Within DFT-LDA, O-site As (next to 1 Sn) in K2NiF4-type barium orthostannate (1/20 substitution) (remark: doubtful: it includes the strain energy of another functional's geometry) is found to have a ΔE_sub of 6.70 eV.
Within revTPSS, Al-site Ga (site 2 of 5) in intermetallic CoAl7 (No. 10) (1/28 substitution) (remark: doubtful: it includes the strain energy of another functional's geometry) is found to have a ΔE_sub of -0.07 eV.
Mo substituting for Ti in ZrTiTa2N4 (Pmm2) (1 in 4) was studied in r2SCAN+SOC, where its ΔE_sub equals 2.81 eV.
Within PET-OMat-S (machine-learned potential), Zr-site vanadium (13-fold site) in intermetallic Zr3AgZn2 (No. 123) (1/12 substitution) is found to have a ΔE_sub of 1.01 eV.